crystal	symmetry	case	method	remark	surface energy [J/m²]
Cl6CsHgIn (11-20) surface	P312, trigonal	10.1 Å film	r2SCAN+D3(BJ)+SOC	doubtful: it includes the strain energy of another functional's geometry	0.19
Ni2Sn (10-10) surface	P63/mmc, hexagonal	11.0 Å film	HISS	doubtful: it includes the strain energy of another functional's geometry	1.97
MoNb2W2 (1 1 0) surface	Fmm2, orthorhombic	5.2 Å film	HSE06	doubtful: it includes the strain energy of another functional's geometry	3.27
La3Pd (1 1 0) surface	Cmcm, orthorhombic	3.7 Å film	HSE12	doubtful: it includes the strain energy of another functional's geometry	0.85
W3Mo2Ge2Si8	C2/m	(110) surface, 7.8 Å film	PET-OMAD-S (machine-learned potential)	-	2.52
CoSi4Ti (11-20) surface	R-3m, rhombohedral	5.4 Å film	SevenNet-l3i5 (machine-learned potential)	-	1.62
Al2Ga3InN6 (10-10) surface	P31m, trigonal	14.5 Å film	N12-SX	doubtful: it includes the strain energy of another functional's geometry	2.05
CeSbTe (1 0 0) surface	P4/nmm, tetragonal	8.6 Å film	PBEsol	-	0.88
In2Pd2Zn (1 0 0) surface	P4/mbm, tetragonal	3.4 Å film	r²SCAN	-	1.22
AlCsSe2 (0 0 1) surface	C2/c, monoclinic	11.1 Å film	r²SCAN	-	0.46
Cu2V (1 0 1) surface	I4/mmm, tetragonal	9.8 Å film	HISS	doubtful: it includes the strain energy of another functional's geometry	2.10
PdTi2Zn (1 0 0) surface	I4/mmm, tetragonal	5.8 Å film	PBEsol	-	1.85